gallium aluminum phosphide (GaAl2P3) (space group Imm2, orthorhombic), (100) slab, 7.7 Å thick layer
functional: PBEsol
ionization energy: 5.64 eV

gallium aluminum arsenide (GaAlAs2) (space group Pmn2_1, orthorhombic), (100) slab, 8.0 Å thick layer
functional: r2SCAN
electron affinity (EA): 4.03 eV

Sn3GeO8 (space group P2/m), neutral O vacancy (site 1 of 4), 24-atom cell
functional: PBEsol
theoretical largest gap near EF: 0.278 eV
theoretical energy gap between occupied and unoccupied states: 0.278 eV

1T-titanium diselenide, neutral Li in an interstitial position, 27-atom supercell, Ti-rich conditions
functional: LDA
remark: doubtful: it includes the strain energy of another functional's geometry
ΔEf: -1.81 eV

indium gallium aluminum phosphide (InGaAlP3) (space group P3m1, trigonal), (11-20) slab, 5.9 Å thick layer
functional: r2SCAN
remark: doubtful: it includes the strain energy of another functional's geometry
E_surf: 0.89 J m-2

(0001)-oriented hcp copper surface (space group P6_3/mmc, hexagonal), 16.6 Å thick layer
functional: SCAN
E_vac − EF: 4.93 eV
measured: Cu (Fm-3m): work function = 4.65 eV (clean metal electrode)

Na3AgS2 (space group Ibam), neutral S-on-Ag antisite, 24-atom cell
functional: r2SCAN
net spin magnetic moment per cell: 0.999 Bohr magnetons
largest atomic spin magnetic moment: 0.284 Bohr magnetons

magnesium zinc oxide (MgZn5O6) (space group P31m, trigonal), (10-10) slab, 4.9 Å thick layer
functional: PBE+D3(BJ)
theoretical band gap Eg: 1.90 eV